Simulation summary

compound & space group & system & method & remark & result & measured \\
\hline
V$_{3}$S$_{2}$Se$_{4}$ & P$\bar{3}$m1 & on the lattice of Sn3S2Se4 & DFT-LDA & - & net magnetic moment 0.38 μB/atom & - \\
L12-ordered Ni$_{3}$Co & - & - & PBEsol+DMFT & - & largest lasting moment of a d shell in the paramagnet 1.416 μB; largest instantaneous moment of a d shell 1.795 μB; mass enhancement of the quasiparticles 3.175 & - \\
ordered RuNiGe$_{0.5}$Si$_{0.5}$ & P4mm & - & rev-vdW-DF2 & - & formation energy -0.23 eV/atom & - \\
Al$_{2}$B & P$\bar{3}$m1 & on the lattice of Al2C & HSE06+D3(BJ) & - & calculated band gap 0.00 eV & - \\
ordered Na$_{0.5}$K$_{0.5}$H & R3m & - & vdW-DF & without LO-TO splitting & highest zone-center phonon frequency 879 cm-1 & - \\
W2Mo3N5 & P-6m2 & - & PET-MAD-S 1.6 (machine-learned potential) & - & volume 10.1 Å³/atom & - \\
RbNa$_{2}$As & Fm$\bar{3}$m & - & GGA-PBEsol & - & bulk modulus 22 GPa & - \\
NaHgSbSe4 & I-4 & - & GGA-PBEsol & - & hole mass (harmonic mean over directions) 1.277 m_e; elastic constant C11 17.04 GPa; elastic constant C12 9.12 GPa; elastic constant C13 11.03 GPa; elastic constant C33 15.01 GPa & - \\
K2BeGeTe4 & I-4 & - & GGA-PBEsol & - & formation energy -0.52 eV/atom & - \\
BaIrGe2 & R-3m & - & HSE & - & elastic constant C13 49.02 GPa; elastic constant C33 100.7 GPa; elastic constant C44 43.48 GPa; Poisson's ratio (Hill average) 0.321; longitudinal speed of sound in a polycrystal 3.888 km/s; transverse speed of sound in a polycrystal 1.996 km/s & - \\
CaAuCuSi$_{2}$ & I$\bar{4}$m2 & - & DFT-LDA & - & density of states within about 0.2 eV of the Fermi level 0.278 states/eV per atom & - \\
BaYAgSTeSe & Cmc2$_{1}$ & - & GGA-PBEsol & - & hole mass (harmonic mean over directions) 0.373 m_e; shear modulus (Hill average) 28.82 GPa; Young's modulus (Hill average) 72.45 GPa; highest zone-centre vibration of the computed cell 249.4 cm⁻¹; energy of mixing from BaYAgSSe2 and BaYAgSTe2 in the Cmcm structure 6.562 meV/atom; Poisson's ratio (Hill average) 0.257 & - \\
ordered TaAs$_{1.5}$P$_{0.5}$ & P1 & - & MACE-MPA-0 (machine-learned potential) & - & volume 17.6 Å³/atom & - \\
fluorite-type iron disilicide & - & - & MACE-MPA-0 (machine-learned potential) & - & formation energy -0.32 eV/atom & FeSi2 (Cmce): formation enthalpy = -18.6 kcal/mol (298 K) \\
Ga3AlPAs3 & Pmm2 & +3% biaxial strain in the (001) plane, other dimensions held & optB86b-vdW & - & energy relative to the unstrained cell 18.82 meV/atom; mean in-plane stress, positive in tension 4.172 GPa & - \\
LaSeO$_{3}$F & P$\bar{1}$ & -4.5% uniaxial strain along [001], other dimensions held & r2SCAN+D4 & - & calculated smallest direct gap 4.749 eV & - \\
Ba10CaLa & I4/mmm & - & rMS-RPBEl & - & calculated band gap 0.00 eV & - \\
LiAgTe & F$\bar{4}$3m & - & AM05 & - & volume 23.2 Å³/atom & - \\
ordered ZnSe$_{0.4}$Te$_{0.6}$ & I$\bar{4}$m2 & - & r²SCAN & - & volume 26.1 Å³/atom & - \\
Sr$_{2}$AgO$_{2}$Cl & R$\bar{3}$m & - & PET-MAD-S 1.6 (machine-learned potential) & - & bulk modulus 55 GPa & - \\
Ba$_{2}$CuO$_{2}$F & R$\bar{3}$m & - & optB86b-vdW & doubtful & hole mass (harmonic mean over directions) 5.347 m_e & - \\
Pt$_{7}$Sn & Fm$\bar{3}$m & - & GGA-PBEsol & without LO-TO splitting & highest zone-center phonon frequency 193 cm-1 & - \\
Mg$_{3}$SiO & Pm$\bar{3}$m & - & WC & without LO-TO splitting & highest zone-center phonon frequency 431 cm-1 & - \\
Sb$_{2}$Se$_{2}$Te & R$\bar{3}$m & - & r2SCAN+D3(BJ) & - & calculated smallest direct gap 0.566 eV & - \\
Cs2O8IBr & I-4m2 & +1% biaxial strain in the (001) plane & r2SCAN+D3(BJ)-ATM & - & volume 21.1 Å³/atom & - \\
Mg$_{2}$W$_{3}$O$_{8}$ & P6$_{3}$mc & - & HISS & doubtful: the cells may differ in a second way, such as a distortion that only some of them made, so their differences needn't come from the stated change & calculated smallest direct gap 2.606 eV & - \\
InGa$_{2}$BPN$_{3}$ & Cm & - & GGA-PBEsol & - & formation energy -0.18 eV/atom & - \\
Ca$_{3}$PbO$_{5}$ & P$\bar{4}$3m & - & r2SCAN+rVV10 & - & volume 16.2 Å³/atom & - \\
MoGe & P4/nmm & - & revTPSS & - & density of states within about 0.2 eV of the Fermi level 0.302 states/eV per atom; mean Fermi velocity 4.613 10⁵ m/s & - \\
TaRh2Cu & P4/mmm & - & GGA-PBEsol & - & resistivity times mean free path, ρλ (mean over directions) 29.63 10⁻¹⁶ Ω m²; resistivity times mean free path, ρλ (in the basal plane) 28.05 10⁻¹⁶ Ω m²; resistivity times mean free path, ρλ (along c) 33.37 10⁻¹⁶ Ω m²; Poisson's ratio (Hill average) 0.303; longitudinal speed of sound in a polycrystal 5.519 km/s; transverse speed of sound in a polycrystal 2.934 km/s & - \\
Ga2AlAs3 & C2221 & - & r²SCAN & - & formation energy -0.51 eV/atom & - \\
ordered Ba$_{0.75}$Sr$_{0.25}$NiSi & I4mm & - & r²SCAN & - & density 4.457 g/cm³; mean distance to the nearest neighbour 2.623 Å; lattice constant a 5.714 Å; lattice constant c 19.33 Å; mean distance from Ba to its 13 nearest neighbours 3.637 Å; mean distance from Sr to its 13 nearest neighbours 3.535 Å & - \\